Simulation summary

Compound; Space group; Method; Remark; Mixing energy relative to ZrSi2O6 and ZrGe2O6 in the C222 structure [meV atom⁻¹]
GeO6SiZr; P2; LDA; doubtful: it includes the strain energy of another functional's geometry; 3.48